{"compound": "SiO₂(101)-supported Ir_4 (α-cristobalite phase, 2.4 –OSiMe3 and 2.4 –OH per nm² of surface)", "system": "most stable flat-lying geometry", "method": "r2SCAN+rVV10", "remark": "may include a change of the surface itself; an atom lies within the surface; the flat form isn't level", "shortest Ir-Ir distance within the cluster [Å]": 2.38, "shortest distance to a surface H atom [Å]": 1.98, "net Bader charge on the cluster [e]": -0.10, "net Hirshfeld spin moment on the cluster [μB]": 1.8, "adhesion energy against the free cluster frozen in this shape (positive if bound) [eV]": 3.34}
{"compound": "5-atom Ir cluster on the bare ZrN(100) surface", "system": "lowest in energy among the heaped or upright isomers", "method": "r2SCAN+rVV10", "shortest Ir-Ir distance within the cluster [Å]": 2.60, "shortest distance to a surface N atom [Å]": 1.99, "net Bader charge on the cluster [e]": -2.74, "net Hirshfeld spin moment on the cluster [μB]": 0.0, "adhesion energy against the free cluster frozen in this shape (positive if bound) [eV]": 16.89}
{"compound": "6-atom Ir cluster on TiN(111), with a full layer of O in the places of the next N, and H on one O in three", "system": "most stable flat-lying geometry", "method": "r2SCAN+rVV10", "remark": "an idealized termination; the flat form isn't level", "shortest Ir-Ir distance within the cluster [Å]": 2.37, "shortest distance to a surface H atom [Å]": 1.92, "net Bader charge on the cluster [e]": 0.61, "net Hirshfeld spin moment on the cluster [μB]": 5.0, "adhesion energy against the free cluster frozen in this shape (positive if bound) [eV]": 3.79}
{"compound": "3-atom Ir cluster on the bare IrO₂(110) surface", "system": "lowest in energy among the heaped or upright isomers", "method": "r2SCAN+rVV10", "remark": "the thin slab distorts", "shortest Ir-Ir distance within the cluster [Å]": 2.35, "shortest distance to a surface O atom [Å]": 2.01, "net Bader charge on the cluster [e]": 0.88, "net Hirshfeld spin moment on the cluster [μB]": 2.1, "adhesion energy against the free cluster frozen in this shape (positive if bound) [eV]": 8.37}